Simulation summary

Q: What does PBEsol+D3 give for orthorhombic ordered Li4OBr1.5Cl0.5 [Amm2]?
A: The formation energy is -1.95 eV per atom.

Task: estimate the DFT-r2SCAN result for Al substituting for Co in Co2AuTe4 [I41/amd] (1 in 8).
Answer: density of states within about 0.4 eV of the Fermi level 0.397 states/eV per atom

Q: What does DFT-r2SCAN give for orthorhombic ScNiGe(0 1 0) surface [Pnma] (d_slab = 8.1 Å)?
A: The surface energy is 1.81 J/m².

Task: estimate the MS0 result for monoclinic ordered Cd0.8Zn0.2Se0.2Te0.8 [Cm].
Answer: calculated smallest direct gap 0.882 eV